Simulation summary

Compound & Symmetry & Functional & Remark & Direction-averaged hole mass m$_{h}$ (harmonic mean) [m_0] \\
\hline
trigonal Rb$_{3}$Cl$_{2}$Br & P-3m1, no. 164 & PBEsol & doubtful & 2.351 \\
strontium cadmium oxide SrCdO₂ & #152 & PBEsol & doubtful & 3.555 \\